* clean Al(111) + 21.8 O/nm², recoil ejection of AlO from the surface, AlO kicked as a unit along the outward surface normal, shared ligands included, bound by 4 Al-Al, 3 Al-O and 2 O-Al bonds, Al 0.66 Å below the topmost atom, 0.83 nm² supercell, T = 0 K, one 15.28 eV recoil trajectory: r2SCAN molecular dynamics vertical displacement of AlO at 6.63 fs 0.540 Å, vertical displacement of AlO at 13.69 fs 1.07 Å, vertical displacement of AlO at 20.09 fs 1.50 Å, vertical displacement of AlO at 28.7 fs 2.01 Å, vertical displacement of AlO at 39.49 fs 2.55 Å, vertical displacement of AlO at 50.92 fs 3.01 Å